{"compound": "Zr₃MoAl₈", "space_group": "#160", "method": "r2SCAN", "number of electrons in occupied 4d states per Zr atom": 3.2, "Zr 4d-band center vs. EF (occupied states) [eV]": -2.08, "number of electrons in occupied 4d states per Mo atom": 5.5, "Mo 4d-band center vs. EF (occupied states) [eV]": -2.05, "number of electrons in occupied 3p states per Al atom": 2.3, "Al 3p-band center vs. EF (occupied states) [eV]": -4.18}
{"compound": "Cs₂MnZr₃O₈", "space_group": "#160", "method": "r2SCAN+U", "number of electrons in occupied 2p states per O atom": 5.0, "VBM-referenced center of mass of the occupied O 2p partial DOS [eV]": -3.06}